{"compound": "Cu2O(100) model of Cu native oxide with 5.6 bridging OH nm⁻² compared with amorphous SiO2 with 4.1 OH nm⁻²", "system": "initial uptake of MoCl5 after the inhibitor (dimethylamino)trimethylsilane (100 Pa; a full layer wherever it stays), precursor partial pressure 10 Pa", "method": "transition-state theory on HSE06-D3(BJ)//r²SCAN+rVV10 (no better than guessing on published processes)", "remark": "r2SCAN+rVV10 missed its lab check on sticking probabilities; first steps on ideal surfaces, not a film's selectivity; one patch of a glass that a learned potential made; the slab has a lower form; this approach missed its lab check on selectivity; uptake on oxidised Cu is rough", "log10(rate on oxidised Cu / rate on SiO2) at 250 °C": -2.4}